Simulation summary

compound; symmetry; system; functional; remark; vacuum work function [eV]
orthorhombic ZrNb2Mo2; Cmcm; (0 0 1) surface plane, 7.0 Å thick; HSE03; -; 4.68
La2Rh2Pd; P4/mbm; (101) surface, 6.9 Å film; GGA-PBEsol; -; 2.93
tetragonal La2NiAl4Ge2; I4/mmm; (1 0 1) surface plane, 16.6 Å thick; GGA-PBEsol; -; 3.57
Hf6SnC; R-3; (11-20) surface, 4.2 Å film; GGA-PBEsol; -; 3.62
Ni5Ge; Cmmm; (010) surface, 20.7 Å film; r²SCAN; doubtful; 4.88
HfZrAg2; P4mm; (110) surface, 9.7 Å film; GGA-PBEsol; -; 4.24
La3RuSn; -; film, in (010) orientation,, ca. 7 Å thick, in the ordered crystal's own setting, outermost La sites occupied by Lu; GGA-PBEsol; -; 3.07
trigonal LiRhSe2; P-3m1; (10-10) surface plane, 9.8 Å thick; N12; -; 4.94
Y7Pd2S2; -; (010) film, about 15 Å thick (on the ordered crystal's own axes); GGA-PBEsol; -; 3.74
tetragonal TaRhNiZn; I-4m2; (1 0 0) surface plane, 5.8 Å thick; WC; -; 4.16
MgSc3Pd2; P4/mmm; (110) surface, 7.1 Å film; HSE; -; 3.58
rhombohedral IrCo2Al4; R-3m; (0001) surface plane, 6.5 Å thick; rev-vdW-DF2; -; 4.53